| Compound | Symmetry | System | Theory | Remark | Result |
|---|---|---|---|---|---|
| a Ga dangling bond (backed by three N) with Ge in place of the Ga near the interface of SiO2 on the polar faces of GaN | - | 0.7 Å into the GaN from interface 1, the Ga face, (0001), of GaN against SiO2 | TASK | one site in one model; shallow levels aren't counted | stable charge state q at E_F = E_V (GaN) 2 e; charge state with the lowest formation energy for E_F at the CBM of GaN 0.00 e |
| interstitial H in amorphous InGaZnO4 (cooled at 3 K/ps) | - | charge -1, with H bonded to Zn at 1.79 Å, In at 1.86 Å, and 2.46 Å from the nearest O | r²SCAN | a learned potential made the glass; this method's wavenumbers just missed their lab check | highest harmonic wavenumber of H 1366 cm-1; Bader net charge on hydrogen -0.42 e |
| otherwise H-covered Si(001)-2×1 | - | loss peak (mostly the Si-H stretch of SiH2 bonded to two Si) in the infrared difference spectrum (after less before, reacting groups only, field normal to the surface, 20 cm-1 line width) of the step Cl* + H* → HCl(g) (with one atom from each of two neighbouring top atoms that aren't dimerised (SiH-Cl and SiH-H); each site atom also has an outer H), 2.4 nm² cell | r2SCAN+rVV10 | the product may have lower forms | ω_harm 2234 cm-1 |
| gaseous FeH2 | - | name: iron dihydride | CCSD(T)//ωB97X-D3(BJ) | not checked against measurements | vertical ionization energy 10.03 eV; AIE (cation rearranges) 7.95 eV; vertical electron affinity (VEA) 0.89 eV; adiabatic electron affinity EA_ad 0.87 eV; negative-ion vertical detachment energy 0.89 eV |
| HfO2 | Pca21 | V migration by the interstitial mechanism, path: the lowest for long-range travel along one line, charge +2 | r²SCAN | depends on the cell's size; the supercell may bias an open shell's anisotropy; not checked against measurements | lowest eigenvalue of the saddle-point elastic dipole tensor relative to the orientation-averaged ground state (positive for lattice expansion) -19.3 eV; intermediate principal value of the saddle-point elastic dipole tensor relative to the orientation-averaged ground state (positive = expansive) -8.6 eV; max. principal value of the migration dipole tensor, transition state minus orientational average of the ground state (> 0 for expansion) 11.7 eV |
| amorphous mixed oxide of indium, gallium and zinc in the atomic proportions 2:1:2 | - | interstitial H (charge 0; with a neutral H atom or a hole on O) | HSE06 on r2SCAN geometries | not checked against measurements; a learned potential made the glass; such forms are almost never the stable ones; most sites ionize in HSE06 | rms width of the whole ESR spectrum from In, Ga and H hyperfine splittings (mean of 6 sites) 20.2 mT; minimum standard deviation of the full EPR spectrum due to In, Ga and H hyperfine coupling among 6 sites 16.8 mT; maximum standard deviation of the full EPR spectrum due to In, Ga and H hyperfine coupling among 6 sites 29.3 mT; 1σ variation in the total rms hyperfine broadening of the ESR spectrum by In, Ga and H nuclei over 6 sites 4.6 mT |
| NZr | Fm-3m | copper impurity atoms dissolved, chemical potentials bounded by the elemental phases or spontaneous vacancy formation, competing compounds not considered | PBEsol on r2SCAN geometries | the same calculation in r2SCAN missed its lab check | equilibrium E_a for Zr-vacancy-assisted diffusion from the ground-state site, Zr-rich 7.46 eV; equilibrium activation energy for diffusion by the N vacancy mechanism, relative to its most stable site (Zr-rich limit) 2.98 eV; equilibrium activation energy for diffusion by the Zr vacancy mechanism, relative to its most stable site (N-rich limit) 2.93 eV; equilibrium E_a for N-vacancy-assisted diffusion from the ground-state site, N-rich 10.34 eV |
| electron-impact cracking of WOBr3 gas to WBr3⁺ + O + 2e⁻ | - | - | r2SCAN-D4//ωB97X-D3(BJ) | not checked against measurements; a ground state's spin is unsure | thermodynamic energy threshold E_thr at 0 K 15.08 eV |
| the intermediate in the aqueous cleavage of the Si-O bond of Si(CH2Cl)(OH)2-OSiH3 (a cluster model of a low-k film or a silane's monolayer) by water (helped by H3PO4) | - | 3 further explicit waters, etchant at 1 mol/L, associative path; at this point: adduct | B3LYP-D4/C-PCM | - | length of the Si–O bond to the leaving group 1.766 Å |
| SiClF3 on the mixed nickel/silicon-terminated NiSi (111) surface | - | - | detailed balance with unit sticking on rev-vdW-DF2 | this method missed its lab check on binding energies | desorption rate constant at 200 °C, log10(k/s⁻¹) 13.2; desorption rate constant at 300 °C, log10(k/s⁻¹) 13.5; desorption rate constant at 400 °C, log10(k/s⁻¹) 13.7 |
| As occupying a single Si vacancy 2.6 Å below the MnP-type RhSi(011) surface with Si termination | - | lattice parameters b < a < c | rev-vdW-DF2 | this method missed its lab check on pure metals | substitutional incorporation energy (As source: gaseous AsH3 minus 3/2 H2, Si sink: crystalline Si) 0.07 eV; E_segr from a like site at 4.2 Å depth to this site (negative if exothermic) 0.17 eV |
| vapor-phase elimination of atomic H from Si(O)H(OH) to give SiO(OH) | - | - | B2GP-PLYP-D3(BJ)//ωB97X-D3(BJ) | not checked against measurements | bond dissociation energy (BDE) at 0 K 3.67 eV |